Calculated properties

[PBEsol] isolated Mo adatom on Ta(110) whose top layer contains Ge at a fraction of 1/4 (remark: the same calculation in r2SCAN+rVV10 missed its lab check on metal adatoms; the adatom is metastable, as it's lower once it enters or rearranges the surface; the clean slab's structure differs between functionals; the added element's arrangement is assumed): adsorption energy from the free atom (negative if bound) = -5.965 eV
[r²SCAN+rVV10] single Al adatom on monolayer h-BN under 1.5% of biaxial tension (remark: this method missed its lab check on metal adatoms): adsorption energy from the free atom (negative if bound) = -0.315 eV
[RPBE] single adatom of Cu on the Rh(111) substrate capped with one pseudomorphic Co layer (remark: the same calculation in r2SCAN+rVV10 missed its lab check on metal adatoms; the added element's arrangement is assumed): adsorption energy from the free atom (negative if bound) = -2.684 eV
[PBEsol] a single Ni adatom on bare Si(100), with buckled dimers (p(2×2)) (remark: the same calculation in r2SCAN+rVV10 missed its lab check on metal adatoms; the adatom is metastable, as it's lower once it enters or rearranges the surface; it lies within the top layers, so is no ordinary adatom): adsorption energy from the free atom (negative if bound) = -5.041 eV
[RPBE] isolated H adatom on Al(100) (remark: not checked against measurements): adsorption energy from the free atom (negative if bound) = -2.143 eV
[PBEsol] isolated Au adatom on W(100) (remark: the same calculation in r2SCAN+rVV10 missed its lab check on metal adatoms): adsorption energy from the free atom (negative if bound) = -4.567 eV
[HSE06+D3(BJ)//r²SCAN+rVV10] isolated W atom on a WSe2 monolayer under 1.5% in-plane biaxial tensile strain (remark: the same calculation in r2SCAN+rVV10 missed its lab check on metal adatoms; the adatom is metastable, as it's lower once it enters or rearranges the surface): adsorption energy from the free atom (negative if bound) = -1.453 eV
[PBEsol] isolated Co adatom on Cu(111) whose top layer contains Mn at a fraction of 1/4 (remark: the same calculation in r2SCAN+rVV10 missed its lab check on metal adatoms; the added element's arrangement is assumed): adsorption energy from the free atom (negative if bound) = -3.758 eV
[RPBE] isolated Zr adatom on Au(111) (remark: the same calculation in r2SCAN+rVV10 missed its lab check on metal adatoms; the adatom is metastable, as it's lower once it enters or rearranges the surface): adsorption energy from the free atom (negative if bound) = -4.215 eV
[r²SCAN+rVV10] isolated W adatom on Ru(0001) whose top layer contains Mo at a fraction of 1/4 (remark: this method missed its lab check on metal adatoms; the added element's arrangement is assumed): adsorption energy from the free atom (negative if bound) = -7.009 eV
[rev-vdW-DF2] isolated Ga adatom on the bare TiN(100) surface (remark: the same calculation in r2SCAN+rVV10 missed its lab check on metal adatoms): adsorption energy from the free atom (negative if bound) = -2.123 eV
[PBEsol] a single Pb adatom on Ir(111) (remark: the same calculation in r2SCAN+rVV10 missed its lab check on metal adatoms): adsorption energy from the free atom (negative if bound) = -4.654 eV
[PBEsol] V adatom/4H-SiC(0001):H (one H on each outermost Si) (remark: the same calculation in r2SCAN+rVV10 missed its lab check on metal adatoms): adsorption energy from the free atom (negative if bound) = -1.887 eV
[r²SCAN+rVV10] a single P adatom on Hf(0001) (remark: not checked against measurements; the program warned about an electronic state; the slab's magnetism may be an artefact): adsorption energy from the free atom (negative if bound) = -5.724 eV
[HSE06+D3(BJ)//r²SCAN+rVV10] Ge adatom on single-layer 1T-SnS2 (remark: not checked against measurements): adsorption energy from the free atom (negative if bound) = -2.286 eV
[rev-vdW-DF2] isolated In adatom on the bare TiC(100) surface (remark: the same calculation in r2SCAN+rVV10 missed its lab check on metal adatoms): adsorption energy from the free atom (negative if bound) = -2.236 eV
[PBEsol] isolated Co adatom on Mo(110) whose top layer contains Ir at a fraction of 1/4 (remark: the same calculation in r2SCAN+rVV10 missed its lab check on metal adatoms; the added element's arrangement is assumed): adsorption energy from the free atom (negative if bound) = -5.235 eV
[r²SCAN+rVV10] isolated Os atom on pristine Pnma-NiSi(010) (b < a, c) (remark: this method missed its lab check on metal adatoms; the thin slab distorts; the surface is metastable, as it has a lower form): adsorption energy from the free atom (negative if bound) = -8.154 eV
[PBEsol] isolated Na adatom on Pt(100) (remark: the same calculation in r2SCAN+rVV10 missed its lab check on metal adatoms): adsorption energy from the free atom (negative if bound) = -3.196 eV
[rev-vdW-DF2] one Ni adatom on graphene stretched biaxially by 1.5% (remark: the same calculation in r2SCAN+rVV10 missed its lab check on metal adatoms; the program warned about an electronic state): adsorption energy from the free atom (negative if bound) = -1.712 eV
[rev-vdW-DF2] single Os adatom on 1L-MoSe2 (remark: the same calculation in r2SCAN+rVV10 missed its lab check on metal adatoms; the adatom is metastable, as it's lower once it enters or rearranges the surface): adsorption energy from the free atom (negative if bound) = -2.709 eV
[r²SCAN+rVV10] isolated P adatom on Re(0001) (remark: not checked against measurements): adsorption energy from the free atom (negative if bound) = -5.431 eV
[rev-vdW-DF2] a single Co adatom on bare NiAl(110) (remark: the same calculation in r2SCAN+rVV10 missed its lab check on metal adatoms): adsorption energy from the free atom (negative if bound) = -3.569 eV
[rev-vdW-DF2] adsorbed Y monomer on the clean (001) surface of beta-Mo2N (remark: the same calculation in r2SCAN+rVV10 missed its lab check on metal adatoms): adsorption energy from the free atom (negative if bound) = -4.664 eV